compound & symmetry & case & method & theoretical energy gap [eV] \\
\hline
InAl₂NAs₂ & Imm2 & -1.5% biaxial strain in the (100) plane & r2SCAN+SOC & 0.65 \\
Na₃Ag₃Sb₂ & R3̄m & - & RS-DDH+SOC & 0.57 \\
Ca2CdSnN & P4/mmm & - & TM & 0.00 \\
Li₂Mg₂TlGaO₆ & C2 & +1.5% biaxial strain in the (001) plane & DD-r2SCANH & 4.04 \\
HfSnSi₂O₈ & I4̄m2 & - & r2SCAN0+SOC & 6.28 \\
BiSbS₃ & P2₁/m & - & DFT-HSE06 & 1.52 \\
gallium niobate & F4̄3m & +1.5% uniaxial strain along [110] & LAK & 5.14 \\
BaMgSe₂ & Cmcm & - & DD-RSH-CAM & 3.34 \\
SrLu₂S₂H₄ & I4/mmm & - & PBEsol+D3(BJ)+SOC & 0.00 \\
Sb₃InSe₂S₂Te₂ & Cm & on the lattice of Sb3GaSe2S2Te2 & HSE06+D3(BJ) & 0.90 \\
In₂AlAs₃ & Imm2 & on the lattice of In2AlP3 & DFT-HSE06 & 1.77 \\
Rb₂CuAuC₄ & Pmmm & at 1 GPa & DFT-HSE06 & 2.95 \\